Simulation summary

orthorhombic CuNiAl [Pmmm]; PET-OMat-S (machine-learned potential); G_Hill 48.86 GPa; E_Hill 128.3 GPa; Voigt-Reuss-Hill Poisson ratio ν_VRH 0.313; longitudinal sound velocity v_l (polycrystalline) 5.593 km/s; polycrystalline transverse sound velocity 2.917 km/s; θ_D from the mean sound velocity 399.5 K
rhombohedral MnFe3 [R-3m]; MEAM (force field); G_Hill 80.08 GPa; E_Hill 206.8 GPa; elastic tensor component C11 296.2 GPa; elastic tensor component C12 109.2 GPa; elastic tensor component C13 88.06 GPa; elastic tensor component C33 322.5 GPa